Relaxed structures from a DFT study of SiH2Cl2 adsorbed on Co/Si-terminated CoSi(100) precovered with 1.9 (EtCp) per nm²

They can include metastable forms and reference structures, such as a clean host or a free molecule. Learned potentials proposed many of the starting structures, and made any amorphous part.

A slab (C21Cl2Co64H29Si65), relaxed in rev-vdW-DF2 with the first 64 atoms held:
181
Lattice="12.4992 0 0 0 12.4992 0 0 0 27.5" pbc="T T F"
Co 0 2.219 6
Co 6.25 2.219 6
Co 3.125 5.344 6
Co 9.374 5.344 6
Co 0 8.469 6
Co 6.25 8.469 6
Co 3.125 11.594 6
Co 9.374 11.594 6
Si 0.983 0 6.055
Si 7.232 0 6.055
Si 4.107 3.125 6.055
Si 10.357 3.125 6.055
Si 0.983 6.25 6.055
Si 7.232 6.25 6.055
Si 4.107 9.374 6.055
Si 10.357 9.374 6.055
Si 4.687 0.58 6.874
Si 10.937 0.58 6.874
Co 2.468 1.562 6.929
Co 8.718 1.562 6.929
Si 1.562 3.704 6.874
Si 7.812 3.704 6.874
Co 5.593 4.687 6.929
Co 11.842 4.687 6.929
Si 4.687 6.829 6.874
Si 10.937 6.829 6.874
Co 2.468 7.812 6.929
Co 8.718 7.812 6.929
Si 1.562 9.954 6.874
Si 7.812 9.954 6.874
Co 5.593 10.937 6.929
Co 11.842 10.937 6.929
Co 4.687 2.468 8.21
Co 10.937 2.468 8.21
Co 1.562 5.593 8.21
Co 7.812 5.593 8.21
Co 4.687 8.718 8.21
Co 10.937 8.718 8.21
Co 1.562 11.842 8.21
Co 7.812 11.842 8.21
Si 0.58 1.562 8.264
Si 6.829 1.562 8.264
Si 3.704 4.687 8.264
Si 9.954 4.687 8.264
Si 0.58 7.812 8.264
Si 6.829 7.812 8.264
Si 3.704 10.937 8.264
Si 9.954 10.937 8.264
Co 5.344 0 9.138
Co 11.594 0 9.138
Si 3.125 0.983 9.084
Si 9.374 0.983 9.084
Co 2.219 3.125 9.138
Co 8.469 3.125 9.138
Si 0 4.107 9.084
Si 6.25 4.107 9.084
Co 5.344 6.25 9.138
Co 11.594 6.25 9.138
Si 3.125 7.232 9.084
Si 9.374 7.232 9.084
Co 2.219 9.374 9.138
Co 8.469 9.374 9.138
Si 0 10.357 9.084
Si 6.25 10.357 9.084
Co 0.025 2.224 10.416
Co 6.264 2.219 10.422
Co 3.14 5.347 10.423
Co 9.388 5.339 10.405
Co 0.016 8.474 10.421
Co 6.256 8.467 10.417
Co 3.151 11.604 10.423
Co 9.398 11.607 10.423
Si 0.992 0.005 10.477
Si 7.237 0.013 10.496
Si 4.103 3.108 10.505
Si 10.367 3.105 10.483
Si 0.99 6.256 10.486
Si 7.23 6.251 10.469
Si 4.1 9.363 10.503
Si 10.364 9.383 10.482
Si 4.707 0.55 11.316
Si 10.953 0.553 11.339
Si 1.59 3.681 11.317
Si 7.821 3.687 11.308
Co 5.597 4.649 11.317
Co 11.838 4.7 11.328
Si 4.692 6.799 11.306
Si 10.945 6.828 11.302
Co 8.726 7.8 11.28
Si 1.596 9.929 11.318
Si 7.819 9.941 11.291
Co 5.602 10.896 11.321
Co 11.849 10.931 11.322
Co 2.477 1.537 11.374
Co 8.724 1.556 11.365
Co 2.469 7.788 11.376
Co 4.716 2.431 12.613
Co 10.972 2.435 12.59
Co 1.575 5.585 12.58
Co 7.861 5.629 12.559
Co 4.696 8.674 12.604
Co 10.972 8.711 12.594
Co 1.613 11.842 12.559
Co 7.869 11.837 12.575
Si 9.97 4.65 12.716
Si 0.599 1.499 12.82
Si 0.584 7.747 12.83
Si 6.842 7.795 12.826
Si 9.981 10.937 12.833
Si 6.875 1.545 12.896
Si 3.706 4.649 12.872
Si 3.717 10.893 12.883
Si 0.071 4.007 13.421
Si 6.348 4.039 13.43
Co 5.397 6.137 13.407
Si 9.401 7.21 13.422
Co 8.459 9.325 13.409
Si 0.099 10.291 13.414
Co 5.403 12.391 13.409
Co 2.196 3.063 13.524
Co 8.494 3.12 13.482
Co 2.182 9.3 13.539
Si 6.348 10.28 13.451
Si 3.225 0.838 13.595
Si 9.41 0.92 13.634
Co 11.56 6.107 13.612
Si 3.215 7.079 13.592
Co 11.652 12.372 13.561
H 12.072 6.661 14.942
H 5.553 6.42 15.242
H 5.612 0.223 15.332
C 11.092 0.558 15.443
C 1.942 2.2 15.43
C 1.935 8.418 15.437
C 9.59 0.503 15.565
C 2.842 1.013 15.56
H 11.619 1.491 15.638
Cl 9.106 3.907 15.643
Si 10.788 5.455 15.558
C 2.861 7.244 15.554
H 0.869 8.321 15.648
H 11.098 8.901 15.623
H 0.881 2.147 15.657
C 2.733 3.352 15.657
C 2.707 9.582 15.672
C 11.601 11.754 15.685
H 2.32 4.335 15.874
H 2.294 10.564 15.898
H 2.441 0.078 15.967
H 2.473 6.31 15.976
H 6.914 8.406 16.011
H 0.129 11.559 15.996
C 9.318 11.617 15.979
H 9.123 1.305 16.147
C 4.108 1.542 16.085
C 4.059 2.916 16.055
C 4.131 7.796 16.06
C 4.048 9.167 16.053
C 10.474 10.888 16.056
C 5.326 6.938 16.249
H 8.318 11.216 16.155
C 5.273 0.665 16.339
H 6.888 2.12 16.343
H 4.886 3.587 16.29
H 4.866 9.854 16.277
H 10.075 6.407 16.463
C 10.628 9.458 16.458
H 9.631 9.006 16.594
C 6.6 7.622 16.718
H 7.423 6.897 16.801
Cl 12.1 4.476 16.903
H 5.08 6.071 16.888
H 4.958 12.271 16.907
C 6.463 1.344 16.998
H 7.254 0.621 17.233
H 12.483 9.682 17.609
H 6.45 8.087 17.705
C 11.469 9.271 17.729
H 6.154 1.826 17.938
H 11.57 8.203 17.973
H 11.001 9.778 18.586

A slab (C21Cl2Co64H29Si65), relaxed in rev-vdW-DF2 with the first 64 atoms held:
181
Lattice="12.4992 0 0 0 12.4992 0 0 0 27.5" pbc="T T F"
Co 0 2.219 6
Co 6.25 2.219 6
Co 3.125 5.344 6
Co 9.374 5.344 6
Co 0 8.469 6
Co 6.25 8.469 6
Co 3.125 11.594 6
Co 9.374 11.594 6
Si 0.983 0 6.055
Si 7.232 0 6.055
Si 4.107 3.125 6.055
Si 10.357 3.125 6.055
Si 0.983 6.25 6.055
Si 7.232 6.25 6.055
Si 4.107 9.374 6.055
Si 10.357 9.374 6.055
Si 4.687 0.58 6.874
Si 10.937 0.58 6.874
Co 2.468 1.562 6.929
Co 8.718 1.562 6.929
Si 1.562 3.704 6.874
Si 7.812 3.704 6.874
Co 5.593 4.687 6.929
Co 11.842 4.687 6.929
Si 4.687 6.829 6.874
Si 10.937 6.829 6.874
Co 2.468 7.812 6.929
Co 8.718 7.812 6.929
Si 1.562 9.954 6.874
Si 7.812 9.954 6.874
Co 5.593 10.937 6.929
Co 11.842 10.937 6.929
Co 4.687 2.468 8.21
Co 10.937 2.468 8.21
Co 1.562 5.593 8.21
Co 7.812 5.593 8.21
Co 4.687 8.718 8.21
Co 10.937 8.718 8.21
Co 1.562 11.842 8.21
Co 7.812 11.842 8.21
Si 0.58 1.562 8.264
Si 6.829 1.562 8.264
Si 3.704 4.687 8.264
Si 9.954 4.687 8.264
Si 0.58 7.812 8.264
Si 6.829 7.812 8.264
Si 3.704 10.937 8.264
Si 9.954 10.937 8.264
Co 5.344 0 9.138
Co 11.594 0 9.138
Si 3.125 0.983 9.084
Si 9.374 0.983 9.084
Co 2.219 3.125 9.138
Co 8.469 3.125 9.138
Si 0 4.107 9.084
Si 6.25 4.107 9.084
Co 5.344 6.25 9.138
Co 11.594 6.25 9.138
Si 3.125 7.232 9.084
Si 9.374 7.232 9.084
Co 2.219 9.374 9.138
Co 8.469 9.374 9.138
Si 0 10.357 9.084
Si 6.25 10.357 9.084
Co 0.024 2.224 10.418
Co 6.267 2.231 10.423
Co 3.148 5.348 10.426
Co 9.382 5.345 10.41
Co 0.019 8.468 10.417
Co 6.272 8.476 10.418
Co 3.136 11.588 10.418
Co 9.386 11.592 10.427
Si 4.119 3.131 10.489
Si 10.364 3.118 10.474
Si 7.229 6.243 10.489
Si 0.995 6.252 10.487
Si 4.111 9.388 10.477
Si 10.359 9.382 10.487
Si 0.978 12.48 10.492
Si 7.232 12.492 10.506
Si 4.696 0.567 11.283
Si 10.94 0.564 11.297
Co 2.473 1.533 11.302
Co 8.716 1.555 11.338
Si 1.59 3.689 11.299
Si 7.807 3.677 11.338
Co 11.858 4.689 11.335
Si 4.722 6.823 11.3
Si 10.96 6.809 11.289
Co 2.475 7.812 11.322
Co 8.727 7.804 11.319
Si 1.571 9.918 11.344
Si 7.826 9.931 11.347
Co 5.597 10.911 11.324
Co 11.838 10.9 11.339
Co 5.61 4.67 11.377
Co 4.73 2.467 12.581
Co 10.997 2.488 12.575
Co 1.614 5.595 12.608
Co 7.826 5.576 12.59
Co 10.983 8.672 12.577
Co 4.739 8.751 12.571
Co 1.566 11.796 12.59
Co 7.821 11.809 12.608
Si 9.953 4.638 12.708
Si 0.614 1.516 12.834
Si 3.736 4.66 12.805
Si 0.584 7.764 12.837
Si 6.838 7.825 12.8
Si 6.871 1.554 12.895
Si 3.707 10.882 12.879
Si 9.957 10.879 12.879
Si 3.202 0.885 13.414
Co 2.238 3.033 13.432
Si 0.127 3.992 13.443
Si 9.447 7.104 13.402
Si 3.248 7.159 13.398
Co 5.315 12.479 13.372
Co 11.552 12.48 13.395
Si 9.448 0.914 13.453
Co 8.52 3.063 13.511
Co 5.376 6.237 13.509
Co 11.584 6.074 13.612
Co 2.263 9.187 13.564
Co 8.548 9.176 13.552
Si 0.005 10.308 13.58
Si 6.275 10.344 13.615
Si 6.267 3.983 13.659
H 12.07 6.65 14.947
H 2.841 2.913 15.248
H 11.857 0.168 15.373
C 6.163 5.624 15.418
C 1.317 9.028 15.436
C 7.604 8.957 15.398
H 6.14 0.373 15.541
H 7.213 5.895 15.518
C 0.212 10.046 15.542
Cl 9.237 3.754 15.64
C 5.71 4.197 15.583
Si 10.856 5.387 15.559
C 5.061 6.489 15.633
H 7.397 7.909 15.598
C 8.861 9.574 15.639
C 6.542 10.011 15.572
H 1.141 7.973 15.653
C 2.54 9.713 15.658
H 5.144 7.552 15.853
H 9.774 9.024 15.864
H 3.483 9.226 15.903
C 4.28 4.334 15.996
C 3.943 5.658 16.042
H 11.766 9.746 16.012
C 2.229 11.088 16.01
C 0.874 11.288 15.997
H 0.802 0.935 16.067
H 5.6 9.733 16.064
C 8.612 10.933 16.088
C 7.266 11.178 16.116
C 0.133 0.069 16.195
C 3.28 3.268 16.25
H 6.345 3.543 16.197
H 2.979 11.854 16.208
H 4.509 1.489 16.334
H 2.946 6.031 16.288
H 9.391 11.647 16.354
H 8.273 1.302 16.494
H 10.092 6.308 16.462
C 6.575 12.438 16.483
H 2.416 3.706 16.771
Cl 12.19 4.451 16.91
C 3.79 2.028 16.964
H 5.701 12.2 17.115
C 7.463 0.974 17.161
H 2.964 1.346 17.21
C 11.885 0.17 17.53
H 6.888 1.864 17.453
H 11.277 1.087 17.566
H 11.225 11.804 17.689
H 4.293 2.304 17.904
H 7.92 0.558 18.071
H 0.103 0.198 18.364

A slab (C21Cl2Co64H29Si65), relaxed in rev-vdW-DF2 with the first 64 atoms held:
181
Lattice="12.4992 0 0 0 12.4992 0 0 0 27.5" pbc="T T F"
Co 0 2.219 6
Co 6.25 2.219 6
Co 3.125 5.344 6
Co 9.374 5.344 6
Co 0 8.469 6
Co 6.25 8.469 6
Co 3.125 11.594 6
Co 9.374 11.594 6
Si 0.983 0 6.055
Si 7.232 0 6.055
Si 4.107 3.125 6.055
Si 10.357 3.125 6.055
Si 0.983 6.25 6.055
Si 7.232 6.25 6.055
Si 4.107 9.374 6.055
Si 10.357 9.374 6.055
Si 4.687 0.58 6.874
Si 10.937 0.58 6.874
Co 2.468 1.562 6.929
Co 8.718 1.562 6.929
Si 1.562 3.704 6.874
Si 7.812 3.704 6.874
Co 5.593 4.687 6.929
Co 11.842 4.687 6.929
Si 4.687 6.829 6.874
Si 10.937 6.829 6.874
Co 2.468 7.812 6.929
Co 8.718 7.812 6.929
Si 1.562 9.954 6.874
Si 7.812 9.954 6.874
Co 5.593 10.937 6.929
Co 11.842 10.937 6.929
Co 4.687 2.468 8.21
Co 10.937 2.468 8.21
Co 1.562 5.593 8.21
Co 7.812 5.593 8.21
Co 4.687 8.718 8.21
Co 10.937 8.718 8.21
Co 1.562 11.842 8.21
Co 7.812 11.842 8.21
Si 0.58 1.562 8.264
Si 6.829 1.562 8.264
Si 3.704 4.687 8.264
Si 9.954 4.687 8.264
Si 0.58 7.812 8.264
Si 6.829 7.812 8.264
Si 3.704 10.937 8.264
Si 9.954 10.937 8.264
Co 5.344 0 9.138
Co 11.594 0 9.138
Si 3.125 0.983 9.084
Si 9.374 0.983 9.084
Co 2.219 3.125 9.138
Co 8.469 3.125 9.138
Si 0 4.107 9.084
Si 6.25 4.107 9.084
Co 5.344 6.25 9.138
Co 11.594 6.25 9.138
Si 3.125 7.232 9.084
Si 9.374 7.232 9.084
Co 2.219 9.374 9.138
Co 8.469 9.374 9.138
Si 0 10.357 9.084
Si 6.25 10.357 9.084
Co 0.027 2.228 10.419
Co 6.263 2.229 10.425
Co 3.138 5.335 10.416
Co 9.386 5.338 10.408
Co 0.012 8.47 10.421
Co 6.261 8.465 10.416
Co 3.151 11.608 10.421
Co 9.399 11.608 10.421
Si 0.988 0.01 10.478
Si 7.24 0.014 10.492
Si 4.104 3.114 10.509
Si 10.369 3.108 10.485
Si 0.989 6.248 10.494
Si 7.226 6.256 10.469
Si 4.105 9.358 10.487
Si 10.362 9.38 10.483
Si 4.716 0.558 11.311
Si 10.955 0.551 11.343
Si 1.594 3.682 11.329
Si 7.821 3.69 11.309
Co 5.585 4.672 11.344
Co 11.849 4.699 11.335
Si 4.687 6.79 11.341
Si 10.945 6.824 11.307
Co 2.469 7.773 11.323
Co 8.724 7.798 11.28
Si 1.577 9.938 11.283
Si 7.82 9.937 11.289
Co 5.606 10.899 11.308
Co 11.848 10.929 11.324
Co 2.479 1.539 11.376
Co 8.723 1.556 11.364
Co 4.719 2.433 12.622
Co 10.973 2.437 12.591
Co 1.597 5.597 12.605
Co 7.85 5.63 12.556
Co 4.697 8.683 12.577
Co 10.965 8.703 12.591
Co 1.612 11.848 12.558
Co 7.87 11.834 12.569
Si 9.97 4.654 12.716
Si 0.595 1.501 12.821
Si 3.733 10.915 12.833
Si 9.981 10.93 12.827
Si 6.876 1.543 12.901
Si 3.707 4.651 12.864
Si 0.588 7.752 12.879
Si 6.832 7.782 12.853
Si 0.077 4.01 13.435
Si 6.356 4.026 13.438
Si 9.393 7.211 13.426
Co 2.191 9.341 13.372
Co 8.46 9.323 13.406
Si 0.107 10.273 13.426
Si 6.347 10.265 13.444
Co 5.413 12.386 13.405
Co 8.498 3.119 13.477
Co 5.407 6.108 13.541
Si 3.234 0.838 13.572
Si 9.41 0.92 13.625
Co 2.199 3.054 13.551
Co 11.553 6.108 13.621
Si 3.153 7.191 13.587
Co 11.645 12.363 13.568
H 12.067 6.672 14.951
H 2.64 9.736 15.298
H 5.553 0.069 15.353
C 1.901 2.07 15.427
C 4.542 6.012 15.439
C 11.05 0.529 15.457
C 2.787 0.867 15.522
C 9.547 0.492 15.553
H 0.83 2.013 15.593
Cl 9.085 3.902 15.636
H 4.449 4.955 15.648
Si 10.78 5.45 15.562
C 5.718 6.774 15.647
C 3.37 6.941 15.563
H 11.582 1.454 15.671
C 11.536 11.716 15.698
C 2.682 3.196 15.778
H 6.707 6.355 15.842
H 2.366 12.396 15.813
H 11.293 8.927 15.875
C 9.248 11.605 15.943
H 2.266 4.173 16.013
H 2.436 6.568 16.002
C 5.314 8.116 16.023
C 3.944 8.209 16.037
C 10.392 10.86 16.033
H 0.058 11.496 16.016
C 4.03 1.348 16.135
H 9.076 1.294 16.132
H 8.239 11.215 16.087
C 3.978 2.719 16.214
H 9.568 8.899 16.238
H 6.002 8.931 16.251
C 3.12 9.423 16.278
C 5.211 0.483 16.367
H 6.799 1.969 16.401
H 10.063 6.39 16.476
C 10.507 9.432 16.467
H 3.77 10.271 16.548
H 4.798 3.343 16.568
Cl 12.082 4.448 16.9
H 4.92 12.07 16.916
C 6.39 1.171 17.04
H 1.275 8.48 16.968
H 7.195 0.458 17.257
C 1.999 9.24 17.301
H 1.451 10.182 17.452
H 6.076 1.625 17.992
C 10.817 9.301 17.966
H 10.959 8.246 18.244
H 11.729 9.851 18.238
H 2.403 8.922 18.273
H 9.991 9.709 18.566

A slab (C21Cl2Co64H29Si65), relaxed in rev-vdW-DF2 with the first 64 atoms held:
181
Lattice="12.4992 0 0 0 12.4992 0 0 0 27.5" pbc="T T F"
Co 0 2.219 6
Co 6.25 2.219 6
Co 3.125 5.344 6
Co 9.374 5.344 6
Co 0 8.469 6
Co 6.25 8.469 6
Co 3.125 11.594 6
Co 9.374 11.594 6
Si 0.983 0 6.055
Si 7.232 0 6.055
Si 4.107 3.125 6.055
Si 10.357 3.125 6.055
Si 0.983 6.25 6.055
Si 7.232 6.25 6.055
Si 4.107 9.374 6.055
Si 10.357 9.374 6.055
Si 4.687 0.58 6.874
Si 10.937 0.58 6.874
Co 2.468 1.562 6.929
Co 8.718 1.562 6.929
Si 1.562 3.704 6.874
Si 7.812 3.704 6.874
Co 5.593 4.687 6.929
Co 11.842 4.687 6.929
Si 4.687 6.829 6.874
Si 10.937 6.829 6.874
Co 2.468 7.812 6.929
Co 8.718 7.812 6.929
Si 1.562 9.954 6.874
Si 7.812 9.954 6.874
Co 5.593 10.937 6.929
Co 11.842 10.937 6.929
Co 4.687 2.468 8.21
Co 10.937 2.468 8.21
Co 1.562 5.593 8.21
Co 7.812 5.593 8.21
Co 4.687 8.718 8.21
Co 10.937 8.718 8.21
Co 1.562 11.842 8.21
Co 7.812 11.842 8.21
Si 0.58 1.562 8.264
Si 6.829 1.562 8.264
Si 3.704 4.687 8.264
Si 9.954 4.687 8.264
Si 0.58 7.812 8.264
Si 6.829 7.812 8.264
Si 3.704 10.937 8.264
Si 9.954 10.937 8.264
Co 5.344 0 9.138
Co 11.594 0 9.138
Si 3.125 0.983 9.084
Si 9.374 0.983 9.084
Co 2.219 3.125 9.138
Co 8.469 3.125 9.138
Si 0 4.107 9.084
Si 6.25 4.107 9.084
Co 5.344 6.25 9.138
Co 11.594 6.25 9.138
Si 3.125 7.232 9.084
Si 9.374 7.232 9.084
Co 2.219 9.374 9.138
Co 8.469 9.374 9.138
Si 0 10.357 9.084
Si 6.25 10.357 9.084
Co 0.019 2.222 10.417
Co 6.266 2.225 10.422
Co 3.139 5.338 10.413
Co 9.387 5.338 10.407
Co 0.015 8.475 10.423
Co 6.259 8.476 10.421
Co 3.15 11.596 10.414
Co 9.398 11.607 10.426
Si 0.987 0.001 10.486
Si 7.237 0.016 10.494
Si 4.107 3.106 10.495
Si 10.366 3.105 10.487
Si 0.986 6.253 10.494
Si 7.227 6.258 10.467
Si 4.107 9.36 10.498
Si 10.364 9.383 10.486
Si 10.955 0.548 11.349
Si 4.708 0.551 11.348
Co 2.479 1.52 11.323
Si 1.573 3.688 11.287
Si 7.822 3.688 11.304
Co 5.591 4.671 11.325
Co 11.847 4.697 11.335
Si 4.694 6.793 11.344
Si 10.946 6.825 11.306
Co 2.473 7.774 11.324
Co 8.722 7.798 11.277
Si 1.583 9.94 11.29
Si 7.822 9.941 11.293
Co 5.599 10.921 11.336
Co 11.859 10.93 11.334
Co 8.721 1.551 11.362
Co 4.709 2.439 12.598
Co 10.965 2.43 12.591
Co 1.598 5.597 12.6
Co 7.852 5.63 12.555
Co 4.696 8.677 12.598
Co 10.966 8.704 12.591
Co 7.866 11.84 12.577
Co 1.637 11.859 12.583
Si 9.969 4.649 12.714
Si 3.721 4.669 12.827
Si 3.74 10.918 12.834
Si 9.979 10.932 12.832
Si 0.6 1.503 12.851
Si 6.865 1.53 12.903
Si 0.591 7.756 12.88
Si 6.832 7.775 12.865
Co 2.196 3.087 13.374
Si 0.088 3.996 13.439
Si 6.353 4.005 13.421
Si 9.394 7.209 13.419
Co 2.199 9.336 13.382
Co 8.464 9.318 13.404
Si 6.358 10.249 13.448
Si 0.117 10.271 13.433
Co 8.495 3.116 13.466
Co 5.415 6.087 13.541
Co 5.425 12.36 13.533
Si 3.174 0.94 13.601
Si 9.411 0.931 13.638
Co 11.554 6.107 13.609
Si 3.151 7.173 13.593
Co 11.652 12.357 13.573
H 12.053 6.68 14.94
C 4.523 5.842 15.409
H 2.629 9.603 15.425
C 4.568 12.157 15.412
C 11.105 0.555 15.468
Si 10.76 5.472 15.549
C 3.351 0.523 15.577
C 9.596 0.539 15.58
H 11.676 1.468 15.646
Cl 9.068 3.92 15.629
H 4.463 4.771 15.594
C 3.321 6.73 15.553
H 4.537 11.09 15.62
C 5.693 0.489 15.656
C 5.667 6.64 15.677
C 11.569 11.735 15.709
H 6.706 0.131 15.83
H 2.419 0.072 15.941
H 2.288 3.229 15.869
H 2.379 6.298 15.915
H 6.668 6.251 15.87
H 11.325 8.962 15.941
H 0.093 11.496 16.006
C 9.286 11.661 15.987
C 5.215 1.774 16.128
C 5.208 7.944 16.118
C 3.833 7.981 16.124
C 10.416 10.896 16.057
H 9.134 1.354 16.153
C 3.842 1.772 16.174
H 9.578 8.934 16.162
H 8.278 11.279 16.156
H 5.86 2.601 16.431
H 10.031 6.425 16.439
H 5.865 8.769 16.397
C 2.943 9.138 16.414
C 10.497 9.46 16.476
H 1.036 8.089 16.618
C 2.927 2.829 16.695
Cl 12.063 4.503 16.9
H 3.504 9.927 16.939
H 3.514 3.68 17.073
C 1.673 8.785 17.186
H 1.298 1.557 17.431
H 1.082 9.69 17.387
C 2.023 2.291 17.814
C 10.676 9.302 17.993
H 1.916 8.315 18.15
H 1.456 3.103 18.286
H 10.81 8.243 18.263
H 11.551 9.86 18.357
H 9.795 9.687 18.526
H 2.629 1.798 18.589

A slab (C21Cl2Co64H29Si65), relaxed in rev-vdW-DF2 with the first 64 atoms held:
181
Lattice="12.4992 0 0 0 12.4992 0 0 0 27.5" pbc="T T F"
Co 0 2.219 6
Co 6.25 2.219 6
Co 3.125 5.344 6
Co 9.374 5.344 6
Co 0 8.469 6
Co 6.25 8.469 6
Co 3.125 11.594 6
Co 9.374 11.594 6
Si 0.983 0 6.055
Si 7.232 0 6.055
Si 4.107 3.125 6.055
Si 10.357 3.125 6.055
Si 0.983 6.25 6.055
Si 7.232 6.25 6.055
Si 4.107 9.374 6.055
Si 10.357 9.374 6.055
Si 4.687 0.58 6.874
Si 10.937 0.58 6.874
Co 2.468 1.562 6.929
Co 8.718 1.562 6.929
Si 1.562 3.704 6.874
Si 7.812 3.704 6.874
Co 5.593 4.687 6.929
Co 11.842 4.687 6.929
Si 4.687 6.829 6.874
Si 10.937 6.829 6.874
Co 2.468 7.812 6.929
Co 8.718 7.812 6.929
Si 1.562 9.954 6.874
Si 7.812 9.954 6.874
Co 5.593 10.937 6.929
Co 11.842 10.937 6.929
Co 4.687 2.468 8.21
Co 10.937 2.468 8.21
Co 1.562 5.593 8.21
Co 7.812 5.593 8.21
Co 4.687 8.718 8.21
Co 10.937 8.718 8.21
Co 1.562 11.842 8.21
Co 7.812 11.842 8.21
Si 0.58 1.562 8.264
Si 6.829 1.562 8.264
Si 3.704 4.687 8.264
Si 9.954 4.687 8.264
Si 0.58 7.812 8.264
Si 6.829 7.812 8.264
Si 3.704 10.937 8.264
Si 9.954 10.937 8.264
Co 5.344 0 9.138
Co 11.594 0 9.138
Si 3.125 0.983 9.084
Si 9.374 0.983 9.084
Co 2.219 3.125 9.138
Co 8.469 3.125 9.138
Si 0 4.107 9.084
Si 6.25 4.107 9.084
Co 5.344 6.25 9.138
Co 11.594 6.25 9.138
Si 3.125 7.232 9.084
Si 9.374 7.232 9.084
Co 2.219 9.374 9.138
Co 8.469 9.374 9.138
Si 0 10.357 9.084
Si 6.25 10.357 9.084
Co 0.019 2.235 10.426
Co 6.259 2.232 10.423
Co 3.153 5.346 10.422
Co 9.395 5.348 10.42
Co 0.009 8.46 10.418
Co 6.262 8.463 10.419
Co 3.139 11.606 10.423
Co 9.388 11.591 10.418
Si 0.984 0.01 10.484
Si 7.235 0.003 10.483
Si 4.108 3.125 10.508
Si 10.364 3.13 10.495
Si 0.991 6.254 10.483
Si 7.232 6.251 10.493
Si 4.104 9.359 10.484
Si 10.354 9.357 10.491
Si 4.707 0.562 11.303
Si 10.944 0.574 11.295
Co 8.739 1.532 11.299
Si 1.604 3.691 11.33
Si 7.827 3.687 11.297
Co 11.859 4.69 11.337
Si 4.699 6.796 11.349
Si 10.952 6.804 11.346
Co 2.467 7.787 11.323
Co 8.719 7.778 11.328
Si 1.558 9.945 11.287
Si 7.819 9.945 11.286
Co 5.601 10.904 11.299
Co 11.845 10.908 11.291
Co 2.478 1.549 11.37
Co 5.604 4.675 11.361
Co 4.709 2.434 12.618
Co 10.997 2.492 12.616
Co 1.632 5.616 12.581
Co 7.875 5.591 12.591
Co 4.697 8.697 12.577
Co 10.945 8.693 12.592
Co 1.589 11.861 12.575
Co 7.869 11.873 12.588
Si 0.614 1.541 12.815
Si 6.857 1.537 12.849
Si 9.989 4.684 12.838
Si 3.723 10.921 12.817
Si 9.987 10.914 12.829
Si 3.727 4.654 12.867
Si 0.586 7.781 12.867
Si 6.837 7.773 12.857
Co 8.48 3.057 13.392
Si 0.125 4.057 13.436
Co 2.183 9.365 13.374
Co 8.444 9.358 13.375
Si 0.068 10.302 13.431
Si 6.339 10.274 13.421
Co 5.4 12.387 13.399
Co 11.589 12.443 13.391
Si 9.481 0.937 13.453
Si 6.372 4.014 13.472
Si 3.231 0.836 13.565
Co 2.214 3.059 13.567
Co 5.407 6.112 13.552
Co 11.659 6.111 13.567
Si 3.151 7.217 13.573
Si 9.397 7.197 13.585
H 5.456 0.04 15.285
H 8.769 9.572 15.32
C 1.862 2.038 15.412
C 10.723 5.909 15.439
C 4.495 6.032 15.444
H 2.432 9.62 15.383
C 2.777 0.855 15.51
H 0.779 1.945 15.507
C 9.571 6.87 15.55
C 5.691 6.762 15.647
C 3.354 6.998 15.552
H 10.603 4.849 15.66
H 4.368 4.977 15.651
C 11.907 6.657 15.671
C 2.609 3.18 15.795
H 2.371 12.375 15.789
H 0.375 6.213 15.905
H 6.655 6.308 15.866
H 2.175 4.149 16.042
H 8.632 6.51 15.984
H 2.414 6.663 16.006
C 5.328 8.123 16.001
C 3.964 8.26 16.004
H 10.81 10.891 15.975
C 4.009 1.361 16.132
H 6.772 2.035 16.116
C 11.524 8.007 16.056
C 10.157 8.124 16.056
C 3.915 2.728 16.239
H 6.04 8.926 16.203
C 3.169 9.5 16.232
H 3.822 10.385 16.182
C 5.222 0.52 16.304
H 12.228 8.808 16.281
C 9.324 9.336 16.286
H 4.72 3.37 16.593
C 10.067 10.585 16.73
C 6.476 1.222 16.799
H 7.319 0.518 16.86
H 9.374 11.427 16.872
H 4.997 12.131 16.921
H 8.503 9.096 16.987
Cl 10.77 2.192 17.061
H 0.106 12.459 17.114
C 2.365 9.496 17.538
H 1.715 8.612 17.605
H 1.73 10.392 17.613
H 10.593 10.411 17.682
H 6.318 1.652 17.8
Si 12.216 1.072 18.014
H 0.845 1.959 18.382
H 3.042 9.48 18.405
Cl 11.434 0.261 19.736
